crystal	space group	system	functional	remark	calculated band gap [eV]	measured
monoclinic Cu2Ga2SeTe3	Cm	-	GGA-PBEsol	doubtful: it relaxed to a cell whose proportions differ from the given one's by over 8%	0.00	-
tetragonal GaAl4As2Sb3	I-4m2	-1.5% biaxial strain in the (001) plane	DD-PBE0	-	1.33	-
PbZn5S4Te2	R3	-	r²SCAN	-	2.48	-
triclinic C20H10N4O2	P-1	-	M08-SO	-	4.18	-
tetragonal lanthanum scandium aluminum oxide LaScAl2O6	P4/mmm	at 3 GPa	HSE	-	3.47	-
hexagonal Mg-Cd-Cu-Sn compound MgCdCu3Sn	P6_3mc	on the lattice of MgCdCu3Ga	HSE	-	0.00	-
orthorhombic yttrium niobium oxide Y3NbO7	Pnma	on the lattice of La3NbO7	HSE	-	4.46	-
hexagonal Cs4K2SbP	P-6m2	+1% uniaxial strain along [0001]	SCAN0	-	1.40	-
B2PAs	R3m	+2.4% biaxial strain in the (10-10) plane, other dimensions held	evGW@r2SCAN	-	1.65	-
monoclinic As2S5	C2/m	-	HSE06+D3(BJ)	-	1.96	As2S5 (amorphous): optical gap 2.2 eV (optical absorption edge)
trigonal Cd3Hg5S7Se	P3m1	-	B3LYP	-	0.65	-
orthorhombic indium ruthenium phosphide InRu2P	Cmcm	-	OFR2	-	0.00	-
rhombohedral tin bismuth niobium oxide Sn2BiNbO6	R3	+1.5% uniaxial strain along [11-20]	HSE	-	2.63	-
monoclinic indium hafnium nitride InHf5N4	C2/m	-	GGA-PBEsol	-	0.00	-
tetragonal lanthanum copper titanium oxide LaCuTiO4	P4/nmm	at 9 GPa	GGA-PBEsol	-	1.35	-
SiSe	Cm	on the lattice of SiTe	rVV10	-	0.00	-
monoclinic Ag-Cu-Ga compound AgCu2Ga5	Cm	on the lattice of AgCu2Al5	r²SCAN	-	0.00	-
tetragonal calcium gallium niobium oxide Ca2GaNbO6	I4/m	on the lattice of Sr2GaNbO6	WC	-	3.51	-
orpiment (As2S3)	P2_1/c	-1% biaxial strain in the (010) plane	r2SCAN0	-	3.56	unstrained As2S3 (monoclinic, P21/c): band gap 2.6 eV
hexagonal Ba-Mg-Ag compound BaMg6Ag4	P-6m2	+2.25% shear strain between [11-20] and [0001]	GGA-PBEsol	-	0.00	-
cubic double perovskite Sr2AlTaO6	-	+1% biaxial strain in the (110) plane	r²SCAN	-	4.01	-
cubic potassium lithium gallium fluoride K2LiGaF6	Fm-3m	at 10 GPa	HSE	-	9.66	-
hexagonal Kr	P6_3/mmc	-	HSE06+D3	-	8.65	Kr (solid): band gap 11.6 eV (between occupied and unoccupied single-particle bands)
monoclinic C10H10O2S2	C2/c	-0.75% biaxial strain in the (010) plane	DD-r2SCANH	-	6.33	-